According to DFT (r2SCAN), Sc₄RhIn (F4̄3m, No. 216) has an ωp,mid/ωp,max (principal values) of 1, a solar absorptivity of a planar surface of 44 %, a light transmittance τv of a layer of thickness 10 nm under daylight illumination of 24 %, a plasmonic figure of merit −ε′/ε″ at 633 nm of 0.00, an optical reflectivity at a wavelength of 633 nm of 53 % and a polarization-dependent reflectance difference (633 nm) of 0 points.
At the DFT (r2SCAN) level, Zr₆CuBi₂ (P6̄2m, No. 189) shows an ωp,mid/ωp,max (principal values) of 0.41, a solar absorptivity of a planar surface of 48 %, a light transmittance τv of a layer of thickness 200 nm under daylight illumination of 0.00 %, a plasmonic figure of merit −ε′/ε″ at 555 nm of 0.00, an optical reflectivity at a wavelength of 555 nm of 51 % and a polarization-dependent reflectance difference (555 nm) of 2 points.
At the DFT (r2SCAN) level, Tm2Ir3Ga9 (Cmcm) shows an ωp,mid/ωp,max (principal values) of 0.99, a solar absorptivity of a planar surface of 50 %, a light transmittance τv of a layer of thickness 10 nm under daylight illumination of 19 %, a plasmonic figure of merit −ε′/ε″ at 633 nm of 0.00, an optical reflectivity at a wavelength of 633 nm of 49 % and a polarization-dependent reflectance difference (633 nm) of 3 points.
At the DFT (r2SCAN) level, Ti3C2Sb (P63/mmc) shows an ωp,mid/ωp,max (principal values) of 1, a solar absorptivity of a planar surface of 42 %, a light transmittance τv of a layer of thickness 10 nm under daylight illumination of 36 %, a plasmonic figure of merit −ε′/ε″ at 633 nm of 0.32, an optical reflectivity at a wavelength of 633 nm of 56 % and a polarization-dependent reflectance difference (633 nm) of 1 points.
At the DFT (r2SCAN) level, Na₂ZnIn₃ (Cm, No. 8) shows an ωp,mid/ωp,max (principal values) of 0.95, a solar absorptivity of a planar surface of 38 %, a light transmittance τv of a layer of thickness 200 nm under daylight illumination of 0.00 %, a plasmonic figure of merit −ε′/ε″ at 555 nm of 0.18, an optical reflectivity at a wavelength of 555 nm of 59 % and a polarization-dependent reflectance difference (555 nm) of 18 points.
According to DFT (r2SCAN), TiVGeC (P-3m1) has an ωp,mid/ωp,max (principal values) of 1, a solar absorptivity of a planar surface of 45 %, a light transmittance τv of a layer of thickness 10 nm under daylight illumination of 27 %, a plasmonic figure of merit −ε′/ε″ at 633 nm of 0.00, an optical reflectivity at a wavelength of 633 nm of 49 % and a polarization-dependent reflectance difference (633 nm) of 6 points.
According to DFT (r2SCAN), FeB-type hafnium monosilicide has an ωp,mid/ωp,max (principal values) of 0.95, a solar absorptivity of a planar surface of 45 %, a light transmittance τv of a layer of thickness 10 nm under daylight illumination of 26 %, a plasmonic figure of merit −ε′/ε″ at 250 nm of 0.00, an optical reflectivity at a wavelength of 250 nm of 47 % and a polarization-dependent reflectance difference (250 nm) of 2 points.
According to DFT (r2SCAN), PtInGe (P4/nmm) has an ωp,mid/ωp,max (principal values) of 1, a solar absorptivity of a planar surface of 31 %, a light transmittance τv of a layer of thickness 200 nm under daylight illumination of 0.00 %, a plasmonic figure of merit −ε′/ε″ at 555 nm of 0.61, an optical reflectivity at a wavelength of 555 nm of 60 % and a polarization-dependent reflectance difference (555 nm) of 8 points.
According to DFT (r2SCAN), MnFe₄Ga (P1̄, No. 2) has an ωp,mid/ωp,max (principal values) of 0.94, a solar absorptivity of a planar surface of 38 %, a light transmittance τv of a layer of thickness 10 nm under daylight illumination of 27.3 %, a plasmonic figure of merit −ε′/ε″ at 555 nm of 0.17, an optical reflectivity at a wavelength of 555 nm of 53 % and a polarization-dependent reflectance difference (555 nm) of 2 points.
At the DFT (r2SCAN) level, Zr₃Zn₂O (P4₁32, No. 213) shows an ωp,mid/ωp,max (principal values) of 1, a solar absorptivity of a planar surface of 44 %, a light transmittance τv of a layer of thickness 200 nm under daylight illumination of 0.00 %, a plasmonic figure of merit −ε′/ε″ at 555 nm of 0.10, an optical reflectivity at a wavelength of 555 nm of 52 % and a polarization-dependent reflectance difference (555 nm) of 0 points.
At the DFT (r2SCAN) level, PaSc₂Fe (Pnma, No. 62) shows an ωp,mid/ωp,max (principal values) of 0.96, a solar absorptivity of a planar surface of 43 %, a light transmittance τv of a layer of thickness 200 nm under daylight illumination of 0.00 %, a plasmonic figure of merit −ε′/ε″ at 555 nm of 0.00, an optical reflectivity at a wavelength of 555 nm of 52 % and a polarization-dependent reflectance difference (555 nm) of 4 points.
At the DFT (r2SCAN) level, Mg₂Rh₄GaGe (P4/mmm, No. 123) shows an ωp,mid/ωp,max (principal values) of 1, a solar absorptivity of a planar surface of 46 %, a light transmittance τv of a layer of thickness 10 nm under daylight illumination of 26 %, a plasmonic figure of merit −ε′/ε″ at 633 nm of 0.00, an optical reflectivity at a wavelength of 633 nm of 51 % and a polarization-dependent reflectance difference (633 nm) of 1 points.
At the DFT (r2SCAN) level, CoRu₆Si (P4/mmm, No. 123) shows an ωp,mid/ωp,max (principal values) of 0.90, a solar absorptivity of a planar surface of 27 %, a light transmittance τv of a layer of thickness 10 nm under daylight illumination of 9 %, a plasmonic figure of merit −ε′/ε″ at 633 nm of 0.23, an optical reflectivity at a wavelength of 633 nm of 70 % and a polarization-dependent reflectance difference (633 nm) of 3 points.
According to DFT (r2SCAN), Sc₄Pt₃Ga (R3̄m, No. 166) has an ωp,mid/ωp,max (principal values) of 1, a solar absorptivity of a planar surface of 40 %, a light transmittance τv of a layer of thickness 10 nm under daylight illumination of 50 %, a plasmonic figure of merit −ε′/ε″ at 633 nm of 0.49, an optical reflectivity at a wavelength of 633 nm of 52 % and a polarization-dependent reflectance difference (633 nm) of 2 points.
According to DFT (r2SCAN), Sb₄PTe₇ (P3̄m1, No. 164) has an ωp,mid/ωp,max (principal values) of 1, a solar absorptivity of a planar surface of 23 %, a light transmittance τv of a layer of thickness 10 nm under daylight illumination of 10 %, a plasmonic figure of merit −ε′/ε″ at 633 nm of 0.80, an optical reflectivity at a wavelength of 633 nm of 79 % and a polarization-dependent reflectance difference (633 nm) of 2 points.
At the r²SCAN+rVV10 level, TaNb4C4 (I4/m) shows an ωp,mid/ωp,max (principal values) of 0.89, a solar absorptivity of a planar surface of 42 %, a light transmittance τv of a layer of thickness 10 nm under daylight illumination of 21 %, a plasmonic figure of merit −ε′/ε″ at 633 nm of 0.00, an optical reflectivity at a wavelength of 633 nm of 57 % and a polarization-dependent reflectance difference (633 nm) of 2 points.
According to DFT (r2SCAN), BiPdS (P2₁3, No. 198) has an ωp,mid/ωp,max (principal values) of 1, a solar absorptivity of a planar surface of 49 %, a light transmittance τv of a layer of thickness 10 nm under daylight illumination of 27 %, a plasmonic figure of merit −ε′/ε″ at 633 nm of 0.00, an optical reflectivity at a wavelength of 633 nm of 49 % and a polarization-dependent reflectance difference (633 nm) of 0 points.
According to DFT (r2SCAN), Co2MnSn (Fm-3m) has an ωp,mid/ωp,max (principal values) of 1, a solar absorptivity of a planar surface of 49 %, a light transmittance τv of a layer of thickness 10 nm under daylight illumination of 22 %, a plasmonic figure of merit −ε′/ε″ at 633 nm of 0.00, an optical reflectivity at a wavelength of 633 nm of 42 % and a polarization-dependent reflectance difference (633 nm) of 0 points.
According to DFT (r2SCAN), Mo6Fe7 (R-3m) has an ωp,mid/ωp,max (principal values) of 1, a solar absorptivity of a planar surface of 34 %, a light transmittance τv of a layer of thickness 10 nm under daylight illumination of 13 %, a plasmonic figure of merit −ε′/ε″ at 633 nm of 0.08, an optical reflectivity at a wavelength of 633 nm of 64 % and a polarization-dependent reflectance difference (633 nm) of 3 points.
According to DFT (r2SCAN), HfMoAl (Cmcm, No. 63) has an ωp,mid/ωp,max (principal values) of 0.95, a solar absorptivity of a planar surface of 39 %, a light transmittance τv of a layer of thickness 200 nm under daylight illumination of 0.00 %, a plasmonic figure of merit −ε′/ε″ at 555 nm of 0.16, an optical reflectivity at a wavelength of 555 nm of 57 % and a polarization-dependent reflectance difference (555 nm) of 12 points.
At the DFT (r2SCAN) level, HfTa₃C₂ (P3̄m1, No. 164) shows an ωp,mid/ωp,max (principal values) of 1, a solar absorptivity of a planar surface of 45 %, a light transmittance τv of a layer of thickness 10 nm under daylight illumination of 28 %, a plasmonic figure of merit −ε′/ε″ at 633 nm of 0.00, an optical reflectivity at a wavelength of 633 nm of 52 % and a polarization-dependent reflectance difference (633 nm) of 4 points.
At the DFT (r2SCAN) level, ScGe2 (Cmcm) shows an ωp,mid/ωp,max (principal values) of 0.86, a solar absorptivity of a planar surface of 37 %, a light transmittance τv of a layer of thickness 10 nm under daylight illumination of 26 %, a plasmonic figure of merit −ε′/ε″ at 633 nm of 0.24, an optical reflectivity at a wavelength of 633 nm of 58 % and a polarization-dependent reflectance difference (633 nm) of 11 points.
At the DFT (r2SCAN) level, Sc4PtGa3 (Im-3m) shows an ωp,mid/ωp,max (principal values) of 1, a solar absorptivity of a planar surface of 44 %, a light transmittance τv of a layer of thickness 10 nm under daylight illumination of 28 %, a plasmonic figure of merit −ε′/ε″ at 633 nm of 0.00, an optical reflectivity at a wavelength of 633 nm of 50 % and a polarization-dependent reflectance difference (633 nm) of 0 points.
At the DFT (r2SCAN) level, ZnMn₂Te₄ (Fd3̄m, No. 227) shows an ωp,mid/ωp,max (principal values) of 1, a solar absorptivity of a planar surface of 60 %, a light transmittance τv of a layer of thickness 10 nm under daylight illumination of 54 %, a plasmonic figure of merit −ε′/ε″ at 532 nm of 0.00, an optical reflectivity at a wavelength of 532 nm of 28 % and a polarization-dependent reflectance difference (532 nm) of 0 points.
At the DFT (r2SCAN) level, TiPtZn2 (F-43m) shows an ωp,mid/ωp,max (principal values) of 1, a solar absorptivity of a planar surface of 45 %, a light transmittance τv of a layer of thickness 10 nm under daylight illumination of 26 %, a plasmonic figure of merit −ε′/ε″ at 300 nm of 0.00, an optical reflectivity at a wavelength of 300 nm of 43 % and a polarization-dependent reflectance difference (300 nm) of 0 points.
At the r²SCAN+D4 level, Pt₅Ag₇ (Pm, No. 6) shows an ωp,mid/ωp,max (principal values) of 0.76 and a solar absorptivity of a planar surface of 32 %.
According to DFT (r2SCAN), Cu₄BiP₁₀ (R3m, No. 160) has an ωp,mid/ωp,max (principal values) of 1, a solar absorptivity of a planar surface of 60 %, a light transmittance τv of a layer of thickness 200 nm under daylight illumination of 0.00 %, a plasmonic figure of merit −ε′/ε″ at 555 nm of 0.00, an optical reflectivity at a wavelength of 555 nm of 38 % and a polarization-dependent reflectance difference (555 nm) of 2 points.
At the DFT (r2SCAN) level, V₆C₅ (P3₁12, No. 151) shows an ωp,mid/ωp,max (principal values) of 1, a solar absorptivity of a planar surface of 42 %, a light transmittance τv of a layer of thickness 10 nm under daylight illumination of 24 %, a plasmonic figure of merit −ε′/ε″ at 633 nm of 0.04, an optical reflectivity at a wavelength of 633 nm of 56 % and a polarization-dependent reflectance difference (633 nm) of 4 points.
According to DFT (r2SCAN), Pb₄Os₆O₁₉ (I23, No. 197) has an ωp,mid/ωp,max (principal values) of 1, a solar absorptivity of a planar surface of 65 %, a light transmittance τv of a layer of thickness 10 nm under daylight illumination of 54 %, a plasmonic figure of merit −ε′/ε″ at 633 nm of 0.00, an optical reflectivity at a wavelength of 633 nm of 36 % and a polarization-dependent reflectance difference (633 nm) of 0 points.
According to DFT (r2SCAN), Mg₃Pd (P6₃/mmc, No. 194) has an ωp,mid/ωp,max (principal values) of 1, a solar absorptivity of a planar surface of 23 %, a light transmittance τv of a layer of thickness 10 nm under daylight illumination of 38 %, a plasmonic figure of merit −ε′/ε″ at 633 nm of 1.04, an optical reflectivity at a wavelength of 633 nm of 69 % and a polarization-dependent reflectance difference (633 nm) of 0 points.
According to r²SCAN+rVV10, NiAs-type ScTe (P63/mmc) has an ωp,mid/ωp,max (principal values) of 0.71, a solar absorptivity of a planar surface of 58 %, a light transmittance τv of a layer of thickness 10 nm under daylight illumination of 63 %, a plasmonic figure of merit −ε′/ε″ at 633 nm of 0.00, an optical reflectivity at a wavelength of 633 nm of 28 % and a polarization-dependent reflectance difference (633 nm) of 13 points.
According to r²SCAN+rVV10, Y₅Cu₂Te₂ (Cmce, No. 64) has an ωp,mid/ωp,max (principal values) of 0.87, a solar absorptivity of a planar surface of 53 %, a light transmittance τv of a layer of thickness 10 nm under daylight illumination of 54 %, a plasmonic figure of merit −ε′/ε″ at 633 nm of 0.23, an optical reflectivity at a wavelength of 633 nm of 47 % and a polarization-dependent reflectance difference (633 nm) of 2 points.